Calculated properties

| compound | symmetry | case | theory | remark | result |
|---|---|---|---|---|---|
| TiZrHf₃Se₁₀ | Cm | - | r2SCAN | doubtful: it includes the strain energy of another functional's geometry | formation energy from the elements -1.50 eV/atom |
| PdIrSi | F4̄3m | neutral palladium monovacancy, 48-atom simulation cell, with respect to the elemental phases | PBEsol | - | E_f 2.22 eV |
| Ga₅CuTi₄ | P4/m | (101) surface, 13.1 Å slab | HSE06 | - | computed energy band gap 0.00 eV |
| Co₄Ir₂TaTi | Pmm2 | - | PBEsol | - | unit-cell edge length a 3.657 Å; lattice constant b 3.674 Å; lattice constant c 7.368 Å |
| InPd₇Sb₂As₂ | C2/m | - | r2SCAN | - | unit-cell edge length a 5.531 Å; lattice constant b 5.529 Å; lattice constant c 15.45 Å; density ρ 8.955 g cm⁻³; avg. NN distance r_NN 2.536 Å; lattice angle β of the conventional cell 100.3 ° |
| LaRu | P63/mmc | - | PBEsol | - | V/N 24.6 Å³ per atom |
| Ca4Zn2N2BiSb | I4/mmm | - | HSE06 | doubtful: it includes the strain energy of another functional's geometry | formation energy from the elements -0.73 eV/atom |
| CuMgP | P6₃mc | - | r2SCAN+D3(BJ)-ATM | - | m_e* 0.34 m₀ |